Computed values

With r2SCAN-D4//PBE0-D3(BJ), we obtain for the gas-phase reaction Ti(NEtMe)4 → Ti(NHMe)(NEtMe)3 + C2H4 (remark: not checked against measurements) an activation enthalpy at 298 K (one step) of 255.2 kJ/mol. Calculations on the exchange reaction SiCl(CH3)3(g) + SiH2Cl2(g) → SiCl2(CH3)2(g) + SiH2ClCH3(g) with PW6B95-D3(BJ)//ωB97X-D3(BJ) (remark: not checked against measurements) yield an activation enthalpy at 298 K (from separated reactants, singlet path) of 216.6 kJ/mol.